Formula & Space group & System & Functional & Remark & Result \\
\hline
Ti₃VTe₆ & R3̄, rhombohedral & neutral Ti vacancy (6-fold site), 30-atom simulation cell & PBEsol & - & average DOS within approximately ±0.4 eV of the Fermi level 0.713 states/eV per atom; spin polarisation near the Fermi level 18.76 %; total magnetization of the cell 4.702 μB; maximum local spin moment 1.813 μB \\
CoPt3Ni2Cu2Al8 & I4mm & - & GAM & doubtful: it includes the strain energy of another functional's geometry & formation energy -0.57 eV atom⁻¹ \\
Sn₂InSbTe₅ & Cmc2₁, orthorhombic & 2D sheet, 1-layer & HSE06 & - & computed smallest direct gap 1.354 eV \\
Ag₅Al & P4/mmm, tetragonal & neutral Al vacancy, 24-atom supercell, Ag-rich conditions & rVV10 & doubtful: it includes the strain energy of another functional's geometry & formation enthalpy 0.39 eV \\
Sc₃Pd₂Ge₄ & C2/m, monoclinic & - & r2SCAN+D3(BJ)-ATM & - & average DOS within approximately ±0.4 eV of the Fermi level 0.367 states/eV per atom \\
Zr₃Ti₃Ge₂Si & P6̄2m, hexagonal & - & PBEsol & - & compression modulus 142 GPa \\
NbCoGe & Pnma, orthorhombic & (001) face, 7.1 Å thin film & r2SCAN & - & average nearest-neighbor distance 2.433 angstrom; vertical distance between the film's topmost and bottommost nuclei 5.658 angstrom; shortest interatomic distance 2.303 angstrom \\
MgY₄Zn₂Al & R3̄m, rhombohedral & Sc atom occupying an Y lattice site (14-fold site), 1/16 substitution & r2SCAN+SOC & doubtful: it includes the strain energy of another functional's geometry & substitution energy E_sub 0.19 eV \\
Ba₂Ca₂PBiO & I4mm, tetragonal & K atom occupying a Ba lattice site (6-fold site), 1/10 substitution & HSE06 & - & computed largest eigenvalue gap in the neighborhood of the Fermi level 0.987 eV; computed energy gap between occupied and unoccupied states 0.000 eV \\
YScCr₂O₈ & I4̄m2, tetragonal & (100) face, 10.4 Å thin film & LDA & - & average DOS within approximately ±0.2 eV of the Fermi level 0.442 states/eV per atom; spin polarisation near the Fermi level 93.53 %; maximum local spin moment 1.358 μB \\
FePd8 & I4/mmm & (110) surface, 11.6 Å film & r2SCAN+rVV10 & - & vacuum work function 4.97 eV \\
RbCaVCl₆ & P312, trigonal & neutral interstitial Rb, 27-atom cell, chemical potentials of the pure elements & MACE-MPA-0+D3(BJ) (machine-learned potential) & - & formation enthalpy -2.40 eV \\